First-principles data

We ran PBE0-D3(BJ) on the gas-phase reaction Nb(iPr)F4 → NbF4 + iPr and found that its Nb-C internuclear distance to the outgoing ligand in the undissociated reactant is 2.139 angstrom, its sum of Wiberg-Mayer bond orders to the leaving ligand is 0.88, its relaxed force constant of the breaking bond is 196 N/m, its QTAIM charge of the leaving ligand in the reactant is -0.23 e and its D_e to unrelaxed fragments is 285 kJ/mol.